First-principles data

According to LAK on r2SCAN geometries, Zn-doped AlSb (F-43m, 2.7×10²⁰ cm⁻³, 1.56% of Al sites substituted) (periodic array of neutral dopants, at the undoped r2SCAN+rVV10 lattice, no spin-orbit coupling) (remark: not checked against measurements) has a zone-folding-corrected Fermi velocity ratio vF(doped)/vF(undoped band) of 0.96, a spectral weight of the band crossing EF after unfolding of 91 %, a contribution of zinc orbitals to the band on the Fermi surface (FS) of 1.7 % and a projection of the pristine host band onto the atom the dopant replaces, at the Fermi surface of 0.2 %.

At the r2SCAN+rVV10 + SOC level, As substitutional at the Se site of freestanding single-layer GaSe (remark: such values missed their lab check) shows a (+1/0) thermodynamic transition level above the valence band edge of -0.11 eV, a (+1/0) thermodynamic transition level below the conduction band edge of 2.68 eV, a position of the +1/0 defect transition level relative to E_vac of -6.17 eV, a (0/−1) thermodynamic transition level above the valence band edge of 0.91 eV, a (0/−1) thermodynamic transition level below the conduction band edge of 1.66 eV and a position of the 0/-1 defect transition level relative to E_vac of -5.15 eV.

At the RPBE on rescaled r2SCAN geometries level, the bound Br–vacancy pair, with the vacancy on the Al site, in ruthenium monoaluminide (RuAl) in Pm-3m, no. 221 (remark: not checked against measurements; the small cell strains the interstitial, raising its energy; the lone vacancy reconstructs, with one Ru atom moved from its own site to a site of Al) shows a log₁₀ cv for 50% Br trapping at 100 °C (cv in vacancies per host atom) of -81.1, a log₁₀ cv for 50% Br trapping at 400 °C (cv in vacancies per host atom) of -44.8 and a log₁₀ cv for 50% Br trapping at 800 °C (cv in vacancies per host atom) of -27.9.

According to HSE06, N on O's site next to Y on Hf's site in monoclinic HfO2 in P21/c (charge +3, spin 1/2, on the O site with 3 Hf at a mean 2.08 Å, about C1 symmetry, nucleus: O with 1 N at 1.34 Å, 2 Hf at 2.20 to 2.49 Å and 1 Y at 2.30 Å, 1.34 Å from the atom with the most spin) has a site-projected net spin of p character (PAW sphere) of 0.121 electrons.

According to r2SCAN+rVV10, a Co atom (in C11H10Co2O5; bonded to 4 C, and to Pt of the surface) of the adsorbed product of the step CCTBA → CO* + C11H10Co2O5* (CCTBA dissociates at its Co-C bond) on adsorbate-free Pt(111) (coverage 0.94 per nm²) (remark: the program warned about the relaxation's electronic state; the product may have lower forms) has a length of the shortest cobalt–carbon bond of 1.72 angstrom, a distance from Co to its farthest bonded C neighbor of 1.97 angstrom, a bond length between adsorbate Co and surface Pt of 2.78 angstrom and a Δz above the uppermost heavy atom of the adsorbate-free surface of 2.3 angstrom.

At the ωB97M-V/SMD//B3LYP-D4 level, the second transition state in the aqueous cleavage of the W-O bond of WO2(OH)-OWO2OH (a cluster model of WO3) by HF (1 further explicit water, etchant at 1 mol/L, a path on which the metal first binds the new group; at this point: W-O breaks) (remark: the vibrations don't confirm a saddle) shows a W-O WBO (bond to leaving group) of 0.04, a q_IAO(central W) of 2.14 e and a leaving O atom charge (IAO) of -0.74 e.

According to HISS, a nearest-neighbor Si_{N}–Mg_{Si} pair in β-trisilicon tetranitride (on the N site with 3 Si neighbours at a mean 1.73 Å, net spin 1 μB at charge 0 and 0 μB at charge -1, in a metastable form at charge -1) (remark: such values missed their lab check) has a relaxation energy in charge state 0, from the equilibrium geometry of charge state -1 of 0.92 eV, an electron–phonon coupling strength (Huang–Rhys factor) in charge state 0, from the geometry of charge state -1 of 18, a ħω_eff, charge state q = 0, along the 0/-1 configuration coordinate of 45 meV, a relaxation energy in charge state -1, from the equilibrium geometry of charge state 0 of 0.92 eV, an electron–phonon coupling strength (Huang–Rhys factor) in charge state -1, from the geometry of charge state 0 of 17 and a ħω_eff, charge state q = -1, along the 0/-1 configuration coordinate of 46 meV.

At the HSE06 level, a nearest-neighbor Be_{i}–Fe_{Ga} pair in gallium mononitride (GaN) (in its lowest form at each charge) (remark: not checked against measurements) shows a ΔEf (q = +1, EF = E_VBM) at a hydrostatic volume change ΔV/V0 = -1.5% of 134 meV, a ΔEf (q = +1, EF = E_VBM) at a hydrostatic volume change ΔV/V0 = +1.5% of -131 meV, a formation energy at -2% (001) biaxial strain relative to the unstrained crystal, charge state +1, Fermi level at the valence band maximum of 179 meV, a formation energy at +2% (001) biaxial strain relative to the unstrained crystal, charge state +1, Fermi level at the valence band maximum of -61 meV, an E_form(ε = -1%) − E_form(ε = 0), uniaxial σ ∥ [100], q = +1, EF = EV, lowest-energy orientation of 66 meV and an E_form(ε = +1%) − E_form(ε = 0), uniaxial σ ∥ [100], q = +1, EF = EV, lowest-energy orientation of 2 meV.

According to r2SCAN+rVV10//rev-vdW-DF2, the reaction Ir(EtCp)(chd)* → Ir(chd)* + (EtCp)* on Ir(111) precovered with 5.0 O per nm² (1.61 nm² cell, chd: 1,3-cyclohexadiene) (remark: the same calculation in rev-vdW-DF2 missed its lab check on clean surfaces' barriers; DFT didn't follow the whole path; the clean surface's value is doubtful) has a change in transition-state energy from the clean surface, with both energies relative to the gas of 0.46 eV.

At the HSE06 level, a nearest-neighbor v_{Al}–Ge_{Al} pair in aluminium nitride (AlN) (charge 0, spin 1, about C1 symmetry, nucleus: Al with 4 N at 1.87 to 1.90 Å, 3.17 Å from the atom with the most spin) shows a quadrupole coupling constant CQ(²⁷Al) of 3.92 MHz, an EFG asymmetry parameter η of 0.14, a net unpaired spin inside the atomic Voronoi polyhedron of 0.000 electrons, an integrated s spin density inside the atomic PAW sphere of -0.003 electrons, a site-projected net spin of p character (PAW sphere) of -0.005 electrons and a d-orbital spin population in the atom's PAW sphere of 0.004 electrons.

According to HSE06, P on Ge's site with added H near the interface of pseudomorphic Si0.5Ge0.5 on Si(001) (3.5 Å into the Si0.5Ge0.5 from interface 1) (remark: one site in one model; not checked against measurements) has an Eb(H) at constant q = +1 (vs. free H atom, Eb > 0 means bound) of 0.61 eV.

At the r2SCAN with a full core hole level, an O atom (neighbours Ga at 1.90 Å (which has 5 O), Zn at 2.05 Å (4 O), Zn at 2.06 Å (4 O), In at 2.16 Å (7 O)) in amorphous 4:1:1 indium-gallium-zinc oxide (defect-free, quenched sample 6, 1 eV broadening, energy scale calibrated to ZnO's measured peak) (remark: not checked against measurements; a learned potential made the glass) shows an absolute height of the 1st of 5 peaks in the oxygen K-edge absorption spectrum of 1.05 Mb, an O K-edge absorption cross section at the 2nd of 5 peaks of 0.94 Mb, a photoabsorption cross-section σ at the 3rd of 5 O K-edge peaks of 0.74 Mb, a σ_peak (O K-edge, peak 4 of 5) of 0.58 Mb and a σ_peak (O K-edge, peak 5 of 5) of 0.42 Mb.

At the HSE06 level, a nearest-neighbor v_{Ge}–C_{Ge} pair in germanium (Ge) (at the measured lattice, charge -1, spin 1/2, about Cs symmetry, nucleus: Ge with 4 Ge at 2.44 to 2.46 Å, 5.8 Å from the atom with the most spin, mean of 2 alike) (remark: sensitive to the k-mesh; the isotropic part lacks core polarization) shows a ⁷³Ge Fermi contact hyperfine interaction of -2.36 MHz and a ⁷³Ge axial hyperfine parameter b (defined by A∥ = a + 2b) of -1.01 MHz.

According to ωB97X-D3(BJ), the activated complex of the gas-phase reaction in which Si2Cl6 silylates ZnCl2 to yield Zn(SiCl3)Cl and SiCl4 (singlet path) has a Mayer bond index of the additional Zn–Si bond joining the two reactants of 0.21 and a net Hirshfeld charge on the first reactant moiety of 0.02 e.

At the LAK ΔSCF on r2SCAN geometries level, a hydroxyl's O at interstitial H (charge +1) in amorphous In-Ga-Zn oxide (In:Ga:Zn = 3:2:1) (remark: a learned potential made the glass; without the cell's charged background, about 0.2 eV higher per unit of positive charge; some sites include a lasting rearrangement of the glass) shows an O 1s core-level binding energy shift relative to the O average in the defect-free film, averaged over the 4 sites bonded to 2 In and 1 Zn of 1.43 eV and an O 1s core-level binding energy shift relative to the O average in the defect-free film, averaged over the 5 sites bonded to 1 In and 1 Ga of 1.68 eV.

At the HSE06 level, the Cd_{Ti} defect in antiferrodistortive strontium titanium trioxide (net spin 0 μB at charge 0 and 1 μB at charge -1) (remark: one charge is never the lowest (negative U); depends on the cell's size; may include a distortion of the host itself; from an extrapolated curve; such values missed their lab check) shows a relaxation energy in charge state 0, from the equilibrium geometry of charge state -1 of 2.68 eV and a relaxation energy in charge state -1, from the equilibrium geometry of charge state 0 of 3.72 eV.

According to r2SCAN+rVV10, HfO2 in the orthorhombic Pbcn structure with 9.38% Sc and 9.38% V substitution on the cation sublattice (stress-free, one quasi-random Hf26Sc3V3O64 cell) has an ECN of Sc of 5.7, a mean bond distance of Sc to its bonded neighbours of 2.094 angstrom, an ECN of Hf of 5.7, a mean bond distance of Hf to its bonded neighbours of 2.072 angstrom, an ECN of V of 4.9 and a mean bond distance of V to its bonded neighbours of 1.841 angstrom.

According to LDA, rock salt Zn0.67Mg0.33O with In on 4.17% of the cation sites and compensating vacancies on 2.08% of the cation sites (stress-free, one quasi-random Zn29Mg16In2O48 cell) (remark: the same calculation in HSE06 missed its lab check) has a calculated bandgap (counting any defect levels) of 1.69 eV.

At the harmonic transition-state theory on optB88-vdW//rev-vdW-DF2 level, *CH3CH(CH3)OH → *CH3CH(CH3)O + *H on PF3*-precovered Mo(110), 3.6 PF3* nm⁻² (1.12 nm² cell) (remark: the same calculation in rev-vdW-DF2 missed its lab check on clean surfaces' barriers; may be too fast, as any rise to the separated fragments isn't counted) shows a 200 °C forward rate constant, log10(k/s⁻¹) of 9.3, a 300 °C forward rate constant, log10(k/s⁻¹) of 9.9 and a 400 °C forward rate constant, log10(k/s⁻¹) of 10.4.

According to r2SCAN on r2SCAN+rVV10 geometries, a surface O atom (bonded to 2 H and Al; donating an H bond to O; 0.1 Å below the adsorbate-free surface's top heavy atom) beside reacted HBr (split into Br (on Al) and H (on O)) on α-Al2O3(0001) after hydroxylation, with 5.1 OH/nm² in terminal and 5.1 OH/nm² in bridging positions (coverage 0.73 per nm²) (remark: other products may be lower) has a Bader atomic charge q(O) in the electronic ground state of -1.44 e and a Bader charge of O with the core hole (hole charge included) of -0.92 e.

At the B3LYP-D4/C-PCM level, the third transition state in the aqueous cleavage of the Si-O bond of Si(OSiH3)(OH)F-OSiH3 (a cluster model of SiO2) by F⁻ with NH4⁺ (3 further explicit waters, etchant at 1 mol/L, its parts already together, associative path; at this point: Si-O breaks) shows a r(Si–O_leaving) of 2.266 angstrom and a magnitude of the imaginary vibrational frequency of 149 cm⁻¹.

At the transition-state theory with Eckart tunneling on PBE0-D3(BJ)//ωB97X-D3(BJ) level, the gas-phase ligand-exchange reaction IrCl(CO)3 + Al(C2H5)3 → Ir(C2H5)(CO)3 + Al(C2H5)2Cl (remark: not checked against measurements; overstated, as the saddle lies below the reactants) shows a log10 k at 100 °C (high-pressure limit, k in cm³ molecule⁻¹ s⁻¹) of -10.8, a log10 k at 200 °C (high-pressure limit, k in cm³ molecule⁻¹ s⁻¹) of -12.1, a log10 k at 300 °C (high-pressure limit, k in cm³ molecule⁻¹ s⁻¹) of -12.8 and a log10 k at 400 °C (high-pressure limit, k in cm³ molecule⁻¹ s⁻¹) of -13.4.

According to HSE06 ΔSCF on r2SCAN+rVV10 geometries, an N atom (bonded to 2 C and Zr; one of 2 alike) of intact adsorbed Zr(NEtMe)4 on clean m-ZrO2(-111) (coverage 0.75 per nm²) (remark: not checked against measurements) has a N 1s core-level shift (CLS) referenced to N bonded to 2 C and Zr in a free Zr(NMeEt)4 molecule of -0.50 eV.

According to PBEsol on r2SCAN geometries, interstitial Ir (Ir_{i}) diffusion in vanadium aluminium carbide (V2AlC) in P63/mmc, no. 194 (remark: not checked against measurements) has an activation energy for migration within the (001) plane of 0.17 eV, an upper-bound activation energy for migration in three dimensions of 5.98 eV and a solution energy at the highest saddle point, relative to bulk Ir of 2.65 eV.

At the r2SCAN ΔSCF level, a Ga atom (neighbours O at 1.82, 1.84, 1.88 and 1.88 Å; nearest metal Ga at 3.08 Å) in amorphous InGaZnO4 (cooled at 3 K/ps) (defect-free, quenched sample 6) (remark: not checked against measurements; a learned potential made the glass) shows a core-electron binding energy shift ΔCEBE of Ga 2p from the Ga mean in the defect-free film of 0.14 eV.

At the PBEsol ΔSCF on r2SCAN+rVV10 geometries level, an O atom (bonded to C; O-C 1.14 Å; one of 3 alike) of intact adsorbed Mo(CO)6 on bare β-Ga2O3(010) (coverage 0.73 per nm²) (remark: its lab check passed, but had no case like this; the surface is metastable, as it has a lower form) shows a binding energy Eb of the oxygen 1s level with respect to the vacuum level of the surface without adsorbates (calibrated to one measured line) of 539.53 eV and an O 1s CLS relative to the substrate component of 3.11 eV.

At the HSE06 at r2SCAN's lattice level, N on O's site next to a vacancy of O in cubic Sc2O3 in Ia-3 (charge +1, C1 symmetry) shows a d_min(N–Sc) at the defect of 1.993 angstrom.

At the PBEsol ΔSCF on HSE06 geometries level, a Si atom (bonded to 4 N at 1.66 to 1.76 Å; 3.4 Å from the defect's centre; 3.3 Å into the amorphous Si3N4 from the interface at the N face (000-1) of GaN) at an N vacancy (charge -1; 4.0 Å into the amorphous Si3N4 from the interface at the N face (000-1) of GaN) in a stack of slab of GaN with Si3N4-covered polar faces (remark: atoms' shifts narrowly missed their lab check; one small model of the interface; a bond of the stack has broken; the frozen core made Si's shifts 12% too large in test molecules) shows a Si 2p binding energy shift relative to the average inside the defect-free amorphous Si3N4 of -0.92 eV, a Si 2p ΔBE (initial-state part, ref. mean BE inside a-Si3N4 without the defect) of -0.88 eV and a final-state contribution to the Si 2p core-level shift relative to the mean line inside defect-free amorphous Si3N4 of -0.04 eV.

At the harmonic transition-state theory on RPBE//rev-vdW-DF2 level, W(CH3)6(ads) → W(CH2)(CH3)5(ads) + H(ads) on Si-terminated tetragonal WSi2(112), CH3-precovered at 4.8 nm⁻² (1.24 nm² cell) (remark: a lower path, on which other bonds change too, may exist; may be too fast, as any rise to the separated fragments isn't counted) shows a base-10 logarithm of the reaction probability per incident gas molecule at 300 °C, if not blocked by the layer of -30.2.

According to HSE06, interstitial O atom in the vicinity of the a-Al2O3/a-InGa3Zn2O8 interface (4.4 Å into the amorphous InGa3Zn2O8 from interface 1, bonded to 1 In + 2 O at charge +2, bonded to 1 Ga + 1 In + 1 Zn at charge -2, Fermi level at the VBM of amorphous InGa3Zn2O8, against O2 molecules) (remark: one site in one model; the defect moves or rebonds away from this site; its depth differs with its charge; not checked against measurements) has an E_f (q = -1) of 2.98 eV and an E_f (q = -2) of 4.22 eV.

At the r2SCAN+rVV10 with HSE06 band edges level, Se on Te's site in BiSbTe3 in P2/m (an ordered alloy, on the 1e site with 2 Sb + 4 Bi neighbours at a mean 3.23 Å) (remark: this method missed its lab check) shows an only stable charge state of 0.00 e.

At the PBEsol level, Mn diffusion along the fcc Cu Σ3[1-10](112) STGB (remark: the same calculation in r2SCAN missed its lab check) shows an E_segr vs the solute in its ground-state site in bulk Cu (<0 = bound) of -0.09 eV.